Simulation summary

crystal & case & theory & remark & mean O-Ga ICOHP (added O bonded to 3 Ga) [eV] & mean O-Ga bond order ICOBI (added O bonded to 3 Ga) \\
\hline
initially bare GaN(10-10), after replacing 2 N by 3 O at 3.0 places per nm² & surface area of 0.99 nm² per cell & r2SCAN+rVV10 & from a provisional projection & -5.47 & 0.58 \\